r²SCAN and r²SCAN+rVV10 gives silver magnesium indium telluride (AgMg2InTe4) [I-42m] an electronic permittivity of 6.68, an ionic permittivity of 2.23, a refractive index of 2.58, a birefringence of 0.036, a reflectance below the gap of 0.195 and an electronic polarisability of 41.8 Å³ per formula unit.

DFT-HSE06 gives K3GeO3NH2 [P-1] an electronic permittivity of 2.55, a refractive index of 1.60, a birefringence of 0.010, a reflectance below the gap of 0.053 and an electronic polarisability of 12.0 Å³ per formula unit.

DFT-r2SCAN gives ZnBaPF [P4/nmm] an electronic permittivity of 6.39, an ionic permittivity of 9.49, a refractive index of 2.53, a birefringence of 0.590, a reflectance below the gap of 0.188 and an electronic polarisability of 12.5 Å³ per formula unit.

DFT-r2SCAN gives AlCuGeS4 [I-4] an electronic permittivity of 6.12, an ionic permittivity of 2.18, a refractive index of 2.47, a birefringence of 0.079, a reflectance below the gap of 0.180 and an electronic polarisability of 21.5 Å³ per formula unit.

r²SCAN+U and HSE06 predicts that Co2SeO3F2 [Pnma] has an electronic permittivity of 3.17, an ionic permittivity of 3.86, a refractive index of 1.78, a birefringence of 0.128, a reflectance below the gap of 0.079 and an electronic polarisability of 9.77 Å³ per formula unit.

DFT-HSE06 gives manganese iodide (MnI2) [P-3m1] an electronic permittivity of 4.52, a refractive index of 2.13, a birefringence of 0.185, a reflectance below the gap of 0.130 and an electronic polarisability of 13.1 Å³ per formula unit.

r²SCAN and r²SCAN+rVV10 gives silver indium telluride (AgInTe2) [Pna21] an electronic permittivity of 9.12, an ionic permittivity of 2.20, a refractive index of 3.02, a birefringence of 0.025, a reflectance below the gap of 0.252 and an electronic polarisability of 23.3 Å³ per formula unit. In the lab, AgInTe2 (I-42d) shows an electronic permittivity of 6.48 (300 K, E perpendicular to [111]). In the lab, AgInTe2 (chalcopyrite, I-42d) shows a refractive index of 3.4.

r²SCAN and r²SCAN+rVV10 gives tin oxide (SnO) [Pbcm] (remark: has imaginary modes) an electronic permittivity of 6.81, a refractive index of 2.61, a birefringence of 0.178, a reflectance below the gap of 0.199, an electronic polarisability of 5.58 Å³ per formula unit and a highest polar longitudinal frequency of 584 cm-1. Measurements on SnO (P4/nmm) find a refractive index of 2.78 (at 589 nm).